Calculated properties

[HSE06@PBE] SiC in P-6m2, two-dimensional crystal, layer count 3: CBM depth below vacuum = 2.82 eV [expt.: SiC (4H, P63mc): electron affinity 3.55 eV]